Simulation summary

At the hybrid DFT (HSE06) level, Si2N2O [Cmc21] (+0.8% biaxial strain in the (100) plane) shows a calculated smallest direct gap of 6.516 eV.
According to DFT (LDA), Pb$_{5}$HgSe$_{3}$Te$_{3}$ [#156] has a calculated smallest direct gap of 0.559 eV.
At the r2SCAN0 level, Ba$_{3}$CaTe$_{4}$ [#65] (ε$_{biax}$ = -2% in the (001) plane) shows a calculated smallest direct gap of 3.046 eV.
According to evGW0@PBEsol, RbKO [P42/mmc] has a calculated smallest direct gap of 3.102 eV.
At the hybrid DFT (HSE06) level, Tl$_{4}$Pt$_{2}$S$_{2}$TeSe [#8] (constrained to the Cs$_{4}$Pt$_{2}$S$_{2}$TeSe lattice) (remark: doubtful) shows a calculated smallest direct gap of 0.769 eV.
At the DD-r2SCANH level, CdBe7S5Se3 [P3m1] (+1.5% biaxial strain in the (0001) plane) shows a calculated smallest direct gap of 3.753 eV.
At the hybrid DFT (HSE06) level, pyrite-type RuTe$_{2}$ (at p = 1 GPa) shows a calculated smallest direct gap of 1.015 eV.
At the MVS level, Ba$_{3}$SrAu$_{2}$O$_{4}$Cl$_{2}$ [#8] shows a calculated smallest direct gap of 2.693 eV.
According to hybrid DFT (HSE06), LiTaIrAl [#216] (at p = 4 GPa) has a calculated smallest direct gap of 2.104 eV.
According to DFT-PBEsol, Ga2Al3P4As [Imm2] (at 4 GPa) has a calculated smallest direct gap of 1.371 eV.
According to mBJ, AlNbO$_{4}$ [#109] (under +1.5% shear between [001] and [100]) has a calculated smallest direct gap of 3.245 eV.
At the HSE03 level, LiCaAs [#194] shows a calculated smallest direct gap of 2.005 eV.